Formula	Case	Theory	⁷Li Fermi contact coupling A_iso [MHz]	Axial component b of the ⁷Li hyperfine tensor (A∥ = A_iso + 2b) [MHz]	⁷Li quadrupole coupling constant (QCC) [MHz]	Spin density integrated over the atom's Voronoi cell [electrons]
monoclinic Ga2O3	Fe–Li defect pair (Fe_Ga–Li_Ga), charge -2, spin 5/2, on the Ga site with 6 O at a mean 2.00 Å and the Ga site with 6 O at a mean 2.00 Å, about C1 symmetry, nucleus: Li with 6 O at 1.98 to 2.28 Å, part of the defect, 2.96 Å from the atom with the most spin	HSE06 hybrid DFT	0.32	1.09	0.07	0.001
MgO	Li–N defect pair (Li_Mg–N_O), charge 0, spin 1, about C2v symmetry, nucleus: Li with 5 O at 1.96 to 2.16 Å and 1 N at 2.28 Å, part of the defect, 2.28 Å from the atom with the most spin	r²SCAN on HSE06 geometries	-1.33	2.25	0.02	0.015